Calculated properties

BiSb2GaTe6 (P1), neutral Te vacancy (next to 2 Ga), 30-atom cell, from the pure elements by MACE-MPA-0+D3(BJ) (machine-learned potential) -> formation energy E_f 1.13 eV
Ba₃Fe₃Si₂TaO₁₄ (P321, trigonal), neutral Fe vacancy defect (VFe), 46-atom host supercell, chemical potentials taken from the elemental phases by GGA-PBEsol (remark: not the ground state; doubtful: two programs disagree under PBEsol) -> formation energy E_f 4.13 eV
half-Heusler YbPtSb, neutral Pt vacancy defect (VPt), 24-atom host supercell, chemical potentials taken from the elemental phases by GGA-PBEsol -> formation energy E_f 1.07 eV
Zr₂TiMoC₄ (R3m, rhombohedral), neutral Mo-on-Ti antisite (MoTi), 32-atom host supercell, chemical potentials taken from the elemental phases by BEEF-vdW -> formation energy E_f 1.60 eV
LaScPd₆ (P4/mmm, tetragonal), neutral Sc vacancy defect (VSc), 32-atom host supercell, chemical potentials taken from the elemental phases by GGA-PBEsol -> formation energy E_f 5.37 eV
BaAg₂TiF₈ (P2/m, monoclinic), neutral F vacancy defect (VF) (1-fold site), 36-atom host supercell, chemical potentials taken from the elemental phases by r²SCAN -> formation energy E_f 4.54 eV
TaW₃S₃Se₅ (Cm, monoclinic), neutral Ta-on-W antisite (TaW) (next to 1 S and 5 Se), 24-atom host supercell, chemical potentials taken from the elemental phases by rVV10 -> formation energy E_f -0.66 eV
Sc3Ru2Pt (P-3m1), neutral Sc vacancy (next to 4 Pt and 4 Ru), 36-atom cell, from the pure elements by HSE (remark: doubtful: it includes the strain energy of another functional's geometry) -> formation energy E_f 5.06 eV
TaTi₅C₄Si₂ (P-3m1, trigonal), neutral Ta vacancy defect (VTa), 48-atom host supercell, chemical potentials taken from the elemental phases by optB88-vdW (remark: doubtful: it includes the strain energy of another functional's geometry) -> formation energy E_f 5.64 eV
MgHfPt₁₄ (P4/mmm, tetragonal), neutral Pt vacancy defect (VPt) (site 1 of 5), 32-atom host supercell, chemical potentials taken from the elemental phases by HSE (remark: doubtful: it includes the strain energy of another functional's geometry) -> formation energy E_f 1.05 eV
strontium hafnium oxide (R-3, rhombohedral), neutral interstitial Li atom (Liᵢ), 30-atom host supercell, chemical potentials taken from the elemental phases by PET-OMat-S (machine-learned potential) -> formation energy E_f -0.05 eV
ScInGe₂O₇ (C2, monoclinic), neutral In self-interstitial (Inᵢ), 33-atom host supercell, chemical potentials taken from the elemental phases by GGA-PBEsol -> formation energy E_f 3.44 eV
Cs5CuSb2 (R-3m), neutral Sb-on-Cu antisite, 32-atom cell, from the pure elements by optPBE-vdW (remark: doubtful: it includes the strain energy of another functional's geometry) -> formation energy E_f -0.09 eV
MgScPt₄Si₂ (Amm2, orthorhombic), neutral Si vacancy defect (VSi) (9-fold site), 24-atom host supercell, chemical potentials taken from the elemental phases by GGA-PBEsol -> formation energy E_f 2.35 eV
LaAuZnAs2 (P3m1), neutral As-on-Zn antisite, 45-atom cell, from the pure elements by DFT-LDA (remark: doubtful: it includes the strain energy of another functional's geometry) -> formation energy E_f 1.29 eV
MgZnSnO₄ (Imma, orthorhombic), neutral Zn-on-Mg antisite (ZnMg), 28-atom host supercell, chemical potentials taken from the elemental phases by GGA-PBEsol -> formation energy E_f 2.56 eV
ZrRh₂Cu (P4/mmm, tetragonal), neutral Rh vacancy defect (VRh), 32-atom host supercell, chemical potentials taken from the elemental phases by PET-OMat-S (machine-learned potential) -> formation energy E_f 1.61 eV
SrAg₃Ga₂ (P6/mmm, hexagonal), neutral Sr vacancy defect (VSr), 36-atom host supercell, chemical potentials taken from the elemental phases by r²SCAN -> formation energy E_f 2.17 eV
NbRhP (Pnma, orthorhombic), neutral Nb vacancy defect (VNb), 24-atom host supercell, chemical potentials taken from the elemental phases by r²SCAN -> formation energy E_f 1.36 eV
Sr2Ca3LaTe6 (C2/m), neutral Te vacancy (next to 3 Ca and 3 Sr), 36-atom cell, from the pure elements by PET-MAD-S 1.6 (machine-learned potential) -> formation energy E_f 4.78 eV
PtAu₁₅ (P-6m2, hexagonal), neutral Au vacancy defect (VAu) (site 4 of 5), supercell of 32 atoms, under gold-rich conditions by r²SCAN -> formation energy E_f 0.39 eV
Sc₂Se (P-3m1, trigonal), neutral Sc vacancy defect (VSc), supercell of 27 atoms, under selenium-rich conditions by r²SCAN -> formation energy E_f 0.11 eV
Mn₄RhCo₃ (I4/mmm, tetragonal), neutral Co vacancy defect (VCo) (site 1 of 2), 32-atom host supercell, chemical potentials taken from the elemental phases by SOGGA (remark: doubtful: it includes the strain energy of another functional's geometry) -> formation energy E_f 2.30 eV
La₂Zn₄SnGe₃ (P-4m2, tetragonal), neutral Ge vacancy defect (VGe) (5-fold site), 30-atom host supercell, chemical potentials taken from the elemental phases by PET-MAD-S 1.6 (machine-learned potential) -> formation energy E_f 0.36 eV
Sc₆As₅Se (C2/m, monoclinic), neutral Sc self-interstitial (Scᵢ), 36-atom host supercell, chemical potentials taken from the elemental phases by SCAN+rVV10 (remark: doubtful: it includes the strain energy of another functional's geometry) -> formation energy E_f 4.31 eV
Pd₃Ni₃GeSi₅ (P4mm, tetragonal), neutral interstitial O atom (Oᵢ), 48-atom host supercell, chemical potentials taken from the elemental phases by GGA-PBEsol -> formation energy E_f 0.64 eV
TiNbPdZn (P4mm, tetragonal), neutral Pd vacancy defect (VPd), 32-atom host supercell, chemical potentials taken from the elemental phases by GGA-PBEsol -> formation energy E_f 2.38 eV
BaCa₂LaNi (P4/mmm, tetragonal), neutral Ni vacancy defect (VNi), 30-atom host supercell, chemical potentials taken from the elemental phases by HSE (remark: doubtful: it includes the strain energy of another functional's geometry) -> formation energy E_f 0.50 eV
Sn₄Ge₃Si₃ (Cm, monoclinic), neutral Si vacancy defect (VSi) (site 1 of 3), 30-atom host supercell, chemical potentials taken from the elemental phases by PET-OMat-S+D3(BJ) (machine-learned potential) -> formation energy E_f 1.89 eV
ZrCl2I2 (P2/c), neutral Cl vacancy, 30-atom cell, from the pure elements by HSE06+D3(BJ) (remark: doubtful: it includes the strain energy of another functional's geometry) -> formation energy E_f 3.99 eV
Pb₂CdS₃ (Immm, orthorhombic), neutral S vacancy defect (VS) (site 2 of 2), 30-atom host supercell, chemical potentials taken from the elemental phases by r²SCAN -> formation energy E_f 2.54 eV
YGa₆AlN₈ (P-42m, tetragonal), neutral N vacancy defect (VN) (next to 3 Ga and 1 Y), 32-atom host supercell, chemical potentials taken from the elemental phases by HSE (remark: doubtful: it includes the strain energy of another functional's geometry) -> formation energy E_f 3.06 eV